Simulation summary

We ran r2SCAN on the (100) surface of YFe4Si2 [P42/mnm] (3.5 Å film) and found that its magnetization M is 1.59 Bohr magnetons per atom.

We ran r2SCAN on the NbCo5(100) surface [Cmmm] (7.1 Å film) and found that its magnetization M is 1.22 Bohr magnetons per atom.

We ran HSE06 on a slab model of the (110) surface of MnPt2Al (about 12 Å thick) (remark: not the ground state) and found that its magnetization M is 1.14 Bohr magnetons per atom.

We ran BEEF-vdW on a slab model of the (100) surface of VRh8 (about 8 Å thick ({110} on the underlying cubic axes), with Co for the outermost Rh) (remark: doubtful) and found that its magnetization M is 0.75 Bohr magnetons per atom.

When Y4MnRe5Ni2Si8 [I-42m] is calculated with PBEsol, the magnetization M is 0.12 Bohr magnetons per atom.

We ran vdW-DF-C09 on the MnIr2Ni6(001) surface [P-1] (21.6 Å film) (remark: not the ground state) and found that its magnetization M is 0.50 Bohr magnetons per atom.

When MnPd5 [C2/m] is calculated with HSE06 (remark: not the ground state), the magnetization M is 0.99 Bohr magnetons per atom.

When Hf4MnFe3 [P4/mmm] is calculated with BEEF-vdW, the magnetization M is 0.02 Bohr magnetons per atom.